Computed values

crystal & space group & lab value & functional & density of states within about 0.4 eV of the Fermi level [states/eV per atom] & shear modulus (Hill average) [GPa] & Young's modulus (Hill average) [GPa] & Poisson's ratio (Hill average) & longitudinal speed of sound in a polycrystal [km/s] & transverse speed of sound in a polycrystal [km/s] \\
\hline
Sb & Im-3m & Sb (A7, R-3m): shear modulus 20.7 GPa; Sb (R-3m): Young's modulus 77.9 GPa (298 K), Poisson's ratio 0.33 (293 K), transverse speed of sound 1800 m/s (295 K); Sb (rhombohedral, R-3m): longitudinal speed of sound 3140 m/s (293 K) & vdW-DF & 0.704 & 12.97 & 35.58 & 0.371 & 3.060 & 1.384 \\